DFT results

Task: estimate the RPBE//r2SCAN+rVV10 result for the reaction Si-H* + Hf(NEtMe)4 → Si-NEtMe* + HfH(NEtMe)3 (ligand's swap with surface hydrogen) on H-passivated Si(100)-(2×1), each dimer atom bonded to one H (1.18 nm² surface cell) (remark: not checked against measurements; crowded by its periodic images).
Answer: energy barrier measured from the adsorbed state 1.49 eV, energy of the transition state above the separated reactants 2.15 eV and reverse activation barrier measured from the adsorbed final state 0.17 eV

Task: estimate the harmonic transition-state theory on rev-vdW-DF2 result for the conversion of adsorbed CH2CHCCH2 and adsorbed oxygen into adsorbed CH2CHCCH and adsorbed OH on Ir(211) (remark: this method missed its lab check on barriers; a much lower path may exist).
Answer: log10 of the forward rate constant in site⁻¹ s⁻¹ at 200 °C and unit coverages -3.6, log10 of the forward rate constant in site⁻¹ s⁻¹ at 300 °C and unit coverages -0.7, log10 of the forward rate constant in site⁻¹ s⁻¹ at 400 °C and unit coverages 1.3 and log10 kb (s⁻¹ per site, unit coverages) at 300 °C -2.7

Q: What does DFT-r2SCAN give for a Si dangling bond (backed by two Si and one O) near the interface of SiO2 on Si(001) (1.2 Å into the Si from interface 1, total charge 0, reaction: Si• + HCl → Si-Cl + H) (remark: one path at one site in one model; the released atom ends up bonded, not free; an end point may not be fully relaxed; the path dips below its start; the path dips below its end; not checked against measurements)?
A: The reaction energy is -0.95 eV.

Task: estimate the B2GP-PLYP-D3(BJ)//ωB97X-D3(BJ) result for the gas-phase ion-pair formation e⁻ + Rh(allyl) → Rh⁺ + allyl⁻ + e⁻ (remark: not checked against measurements; an atom's spin-orbit lowering may be too small).
Answer: reaction threshold energy from thermochemistry at 0 K 10.23 eV

Task: estimate the HSE06-D3(BJ) on r2SCAN+rVV10 geometries result for a parallel bilayer of CdI2-type PbCl2 on InSe sliding from AbbA BcA to AbbA CaB stacking (sites lettered from the bottom, anions in capitals, strained to a common lattice) (remark: not checked against measurements).
Answer: change in the vacuum-to-vacuum electric potential difference, top minus bottom -59.2 mV and magnitude of ΔP_2D/2 on switching (out-of-plane dipole per unit area) 0.262 pC/m

Q: What does transition-state theory on ωB97M-V//r2SCAN+rVV10 give for the reaction [C11H19O2]* + Ru(EtCp)2 → EtCp* + [C11H19O2]Ru(EtCp)* (Ru(EtCp)2 = bis(ethylcyclopentadienyl)ruthenium) at a full inhibitor layer of 2,2,6,6-tetramethyl-3,5-heptanedione (enol) (bound by Hthd + OH* → C11H19O2* + H2O; 1.4 per nm²), less one molecule per cell, on amorphous SiO2 with 4.1 OH per nm² (1.45 nm² cell, gas at 10 Pa) (remark: not checked against measurements; from a constrained structure, not a true saddle; one patch of a glass that a learned potential made; the slab has a lower form; with estimated vibrations)?
A: The log10[k(250 °C)/s⁻¹] for the adsorbed precursor state reacting is -48.7.

Q: What does r2SCAN+rVV10 give for CF2 on free-standing monolayer MoS2 with 1/16 of the top-layer S atoms removed (adsorbed without dissociation, 0.72/nm²)?
A: The net atoms-in-molecules (Bader) charge on the adsorbate is -0.76 e and the ΔE_vac on adsorption is 0.03 eV.

Q: What does r2SCAN molecular dynamics give for one impact of a neutral 25 eV Ar atom on fluorinated m-HfO2(-111) slab with F coverage of 18.3 nm⁻² (0° off-normal, 0 K slab, initial line of flight 1.14 Å from F (1.0 Å above z = 0) and 1.30 Å from Hf (0.5 Å below), depth z positive into the slab from the outermost host atom) (remark: one trajectory, not a mean)?
A: The distance between the projectile and the closest atom at time 1.2 fs is 3.25 Å, the distance between the projectile and the closest atom at time 7.1 fs is 2.65 Å, the distance between the projectile and the closest atom at time 13.1 fs is 2.10 Å, the distance between the projectile and the closest atom at time 19.4 fs is 1.74 Å, the distance between the projectile and the closest atom at time 20.7 fs is 1.73 Å and the distance between the projectile and the closest atom at time 26.8 fs is 1.97 Å.

Q: What does DFT-HSE06 give for an interstitial Cr atom (Cr_i) in carbon (C) (space group Fd-3m) (at the global minimum of its migration energy profile) (remark: a rival form or path lies close; the same calculation in r2SCAN missed its lab check)?
A: The lowest principal value of the force dipole tensor at defect charge q = 0 (positive when it dilates the crystal) is 22.1 eV, the intermediate eigenvalue of the elastic dipole tensor in charge state 0 (positive for lattice expansion) is 43.1 eV and the highest principal component of the elastic dipole tensor, P_max (charge state 0, positive for expansion of the host) is 81.3 eV.

Task: estimate the transition-state theory on optB88-vdW//r2SCAN+rVV10 result for the reaction [C2H2N3]* + Ru(tmm)(CO)3 → [C2H2N3]Ru(tmm)(CO)2* + CO (Ru(tmm)(CO)3 = tricarbonyl(trimethylenemethane)ruthenium) at a full inhibitor layer of 1,2,4-triazole (bound by triazole → C2H2N3* + ½ H2; 5.6 per nm²) on pristine (100) surface of TiN (1.78 nm² supercell, gas pressure 10 Pa) (remark: not checked against measurements; its electronic state is in doubt; with estimated vibrations).
Answer: log₁₀ of the net reaction rate per surface site (s⁻¹) at 150 °C, side reactions ignored -7.3, log₁₀ of the net reaction rate per surface site (s⁻¹) at 250 °C, side reactions ignored -6.4 and log₁₀ of the net reaction rate per surface site (s⁻¹) at 350 °C, side reactions ignored -5.7

Q: What does rev-vdW-DF2 give for AlI3(ads) → AlI2(ads) + I(ads) on the Cu(111) surface (remark: this method puts whole depositions too far uphill)?
A: The reaction energy at infinite separation of the adsorbed species is 0.03 eV.

Task: estimate the PBEsol on HSE06 geometries result for a vacancy on the Ge sublattice (VGe) in zinc-blende SiGe (an ordered alloy, charge -3, spin 1/2, about C2v symmetry, nucleus: Si with 3 Ge at 2.44 to 2.46 Å, 3.1 Å from the atom with the most spin, mean of 2 alike) (remark: a lower, rearranged state exists; the state is in doubt; rough, as it's sensitive to the k-mesh; the isotropic part lacks core polarization).
Answer: isotropic hyperfine interaction with the ²⁹Si nucleus 15.6 MHz and axial spin-dipolar term b of the ²⁹Si A-tensor (A∥ = a_iso + 2b) 0.02 MHz

Task: estimate the ωB97M(2)//PBE0-D3(BJ) result for the gas-phase reaction Mo(NEt2)6 → Mo(NEt2)5 + NEt2 (remark: not checked against measurements; a species has a lower, rearranged form).
Answer: reaction enthalpy for bond cleavage at 298 K 151.6 kJ/mol

Q: What does r2SCAN-D4//ωB97X-D3(BJ) give for gaseous MoHI3 (remark: the singlet is spin-contaminated, so the true gap may be twice this)?
A: The E(singlet) − E(triplet) is 41.6 kJ/mol.

Task: estimate the optB88-vdW//rev-vdW-DF2 result for CH3I on Al/Rh-terminated RhAl(110) (remark: the same calculation in rev-vdW-DF2 missed its lab check on binding energies).
Answer: harmonic free energy of adsorption at 10 Pa and 200 °C 0.22 eV, harmonic free energy of adsorption at 10 Pa and 300 °C 0.44 eV and harmonic free energy of adsorption at 10 Pa and 400 °C 0.66 eV

Task: estimate the r2SCAN with semicore states result for a Zn atom (bonded to 4 O at 1.91 to 1.99 Å) in amorphous InGaZnO4 of low density (4.75 g/cm³) (defect-free, quenched sample 3) (remark: such values missed their lab check; a learned potential made the glass; the sign means little, as η is near 1).
Answer: ⁶⁷Zn quadrupolar coupling constant C_Q 22.9 MHz

Task: estimate the collision theory for hard spheres 5 Å across result for the insertion reaction MoCl4 + SiF2 → Mo(SiClF2)Cl3 in the gas phase (remark: not checked against measurements; no saddle was found, and the real rate may be far lower; may be far slower at low pressure).
Answer: upper bound on log10 k_HPL at 100 °C (k in cm³/molecule/s) -9.5, upper bound on log10 k_HPL at 200 °C (k in cm³/molecule/s) -9.5, upper bound on log10 k_HPL at 300 °C (k in cm³/molecule/s) -9.4 and upper bound on log10 k_HPL at 400 °C (k in cm³/molecule/s) -9.4

Task: estimate the rev-vdW-DF2 result for the reaction Mo(cyclo[CCHCHCHCHCH])* → Mo* + cyclo[CCHCHCHCHCH]* on Mo(321) precovered with 7.2 C per nm² (1.11 nm² cell) (remark: this method missed its lab check on clean surfaces' barriers; the barrier may be far too high, as the path may not begin at the reactant's lowest pose; the surface itself rearranges).
Answer: ΔΔE_TS (covered − clean, each vs. gas phase) -0.18 eV

Task: estimate the PBE0-D3(BJ) result for the gas-phase reaction AlMe2(NiPr2) → AlMe2 + NiPr2 (remark: not checked against measurements).
Answer: reaction enthalpy for bond cleavage at 298 K 366.1 kJ/mol and ΔS of reaction at T = 298 K and p = 1 bar 194 J/(mol K)

Task: estimate the r2SCAN ΔSCF on r2SCAN+rVV10 geometries result for a Zr atom (in C6H18N3Zr; bonded to 3 N, and to 3 O of the surface) of reacted ZrCp(NMe2)3 (split into C6H18N3Zr (on Al and O) and C5H5 (on Al)) on pristine α-Al2O3(0001) (adsorbed at an areal density of 0.73/nm²) (remark: not checked against measurements; other products may be lower; less sure, as electrons probably drifted into a level that the hole pulls down; less sure for a transition metal in a compound).
Answer: core-level Zr 3d5/2 binding-energy shift (relative to Zr bonded to 3 N and 5 C in gaseous ZrCp(NMe2)3) 1.31 eV and final-state (screening) part of the Zr 3d5/2 shift (relative to Zr bonded to 3 N and 5 C in gaseous ZrCp(NMe2)3) -0.62 eV

Task: estimate the r2SCAN+rVV10 result for the ligand transfer F* + AlCl(CH3)2 → CH3* + AlFCl(CH3), which hands CH3 to a top Zn atom (originally bonded to 5 F) on (110) facet of ZnF2 (1.65 nm² surface cell).
Answer: zero-point energy contribution to the activation energy from the adsorbed state -0.01 eV, ZPE correction to ETS (referenced to separated reactants) 0.00 eV, zero-point energy contribution to the adsorption energy prior to reaction 0.02 eV and zero-point correction to ΔEr, non-interacting reactants to non-interacting products 0.01 eV

Task: estimate the ωB97M-V/SMD//B3LYP-D4 result for the third transition state in the aqueous cleavage of the Si-Ge bond of Si(GeH3)(OH)2-GeH3 (a cluster model of SiGe) by water (helped by NH3) (3 further explicit waters, etchant at 1 mol/L, associative path; at this point: H transfer).
Answer: IAO partial charge of the central Si 1.53 e and charge of the departing Ge atom in the intrinsic atomic orbital basis -0.14 e

Task: estimate the RPBE//rev-vdW-DF2 result for the reaction WOF4* → WOF3* + F* on W(110).
Answer: activation energy from the adsorbed reactant 0.07 eV and apparent activation barrier, referenced to the gas-phase reactant -1.38 eV

Q: What does r2SCAN+rVV10 give for wurtzite ZnO with Li on 4.17% of the cation sites and In on 4.17% of the cation sites (stress-free, one quasi-random Zn44Li2In2O48 cell)?
A: The effective coordination number of Zn is 4.0, the average bond length of Zn is 1.966 Å, the effective coordination number of Li is 4.0, the average bond length of Li is 1.968 Å, the effective coordination number of In is 4.0 and the average bond length of In is 2.058 Å.